Calculated properties

With hybrid DFT (HSE06), we obtain for Sn2HfSe6 in P-3m1, trigonal a computed direct gap E_g,dir of 1.527 eV.

Calculations on Nb2CSb in P6_3/mmc, hexagonal (in the unit cell of Nb2CAs) with DFT (PBEsol) (remark: without LO-TO splitting) yield a highest Γ-point phonon frequency of 695 1/cm.

Calculations on SbVS4 in P-6m2, hexagonal with r2SCAN+rVV10 (remark: doubtful: it includes the strain energy of another functional's geometry) yield a heat of formation of -0.44 eV per atom.

Calculations on Nb2CSi in R-3m, rhombohedral with PET-MAD-S 1.6 (machine-learned potential) (remark: without LO-TO splitting) yield a highest Γ-point phonon frequency of 615 1/cm.

With DFT (PBEsol), we obtain for TaPb2LuO6 in R3, rhombohedral an effective mass of electrons of 1.10 m0.

With BLYP, we obtain for Sr2BaCl6 in P-6, hexagonal (-3% (0001) biaxial strain) a harmonic mean of the directional hole effective masses of 1.340 m0.

Calculations on ScInO3 in P3m1, trigonal with DFT (PBEsol) yield a computed direct gap E_g,dir of 2.381 eV.

Calculations on a sheet of ordered Mo0.5W0.5Te2 (isotropic in-plane strain of +1.5%) with optB88-vdW yield a frequency of the lowest Γ-point optical mode (negative values denote imaginary frequencies) of 70.13 1/cm.